Computed values

compound  symmetry  system  theory  remark  result
an extra Sn atom in amorphous Cu50Zr50  -  relaxed from the largest voids, mean over sites  PBEsol on r2SCAN geometries  not checked against measurements; a learned potential made the glass; other atoms move most in some hops  solution energy at the transition state of the lowest-barrier hop (bulk Sn reference) 0.65 eV
Si(100)-(2×1), with one OH and one H on each dimer, and every OH on the same side of the row  -  those unreacted O-H bonds that were held in place (1 per cell) around the step O-H* + HfCl4 → O-HfCl3* + HCl, 1.2 nm² cell  finite-field PBEsol  not checked against measurements; each bond is taken as a local mode  summed IR stretch intensity (before the step, E ⊥ surface) 17 km/mol
decomposition of NiCl₂* to NiCl* + Cl* over silicon-terminated NiSi₂(111) with preadsorbed nickel (15.6 atoms/nm²)  -  1.15 nm² cell  harmonic transition-state theory on rev-vdW-DF2  this method missed its lab check on clean surfaces' barriers  log10(k1/s⁻¹), forward step, T = 200 °C 7.9; log10(k1/s⁻¹), forward step, T = 300 °C 8.7; log10(k1/s⁻¹), forward step, T = 400 °C 9.3; log₁₀(k_−1/s⁻¹), reverse step, per site with θ = 1 for each reacting adsorbate, T = 300 °C 11.4; log10 γ at 300 °C, γ = reaction probability per gas-surface collision 0.0
bare (010) surface of NiSi (space group Pnma, b < a and b < c)  -  Si atom (bonded to 2 H and 2 N, and to 2 Ni of the surface) of intact adsorbed SiH2(NHtBu)2, coverage 0.44 per nm²  r2SCAN+rVV10  the thin slab distorts; the surface is metastable, as it has a lower form  perpendicular height above the outermost heavy atom of the adsorbate-free substrate 1.9 angstrom
wurtzite AlN  P63mc  Ca on Al's site, charge +1, spin 1, about Cs symmetry, nucleus: Ca with 5 N at 2.16 to 2.85 Å, part of the defect, 2.23 Å from the atom with the most spin  r2SCAN on HSE06 geometries  the sign means little, as η is near 1  eQV_zz/h for ⁴³Ca -3.15 MHz
amorphous phase of In-Ga-Zn-O with 3:1:1 cation stoichiometry  -  O atom (bonded to 2 In and 2 Ga; to 2 In and 1 Ga without the defect; 3.71 Å from the defect) at an O vacancy with one H 2.1 Å away (charge -1; as H on metal; the missing O was bonded to 1 In and 3 Zn; the metals nearest to the vacant site are Zn at 1.6 Å, Zn at 1.9 Å, In at 2.0 Å, Zn at 2.7 Å and Zn at 3.3 Å)  r2SCAN meta-GGA  such values missed their lab check; a learned potential made the glass; it may ionize in a larger cell; metals trap two of the electrons, and in HSE06 such forms are almost never as stable as charge +1  oxygen-17 quadrupolar coupling C_Q 2.15 MHz; EFG asymmetry parameter η 0.73
cubic O₃Sc₂  -  Ta atom occupying a Sc lattice site (Ta_Sc), on the 24d site with 6 O neighbours at a mean 2.12 Å  HSE06 hybrid DFT  a charge may not be stable  lowest stable charge state -2 e
Co(CH₂CCH₂)(CO)₃* dissociation into Co(CH₂CCH₂)(CO)₂* and CO* on Co(0001)  -  -  harmonic transition-state theory on optB88-vdW//rev-vdW-DF2  the same calculation in rev-vdW-DF2 missed its lab check on barriers; a ligand is bound by another atom than usual  log10(k1/s⁻¹), forward step, T = 200 °C 11.9; log10(k1/s⁻¹), forward step, T = 300 °C 12.1; log10(k1/s⁻¹), forward step, T = 400 °C 12.3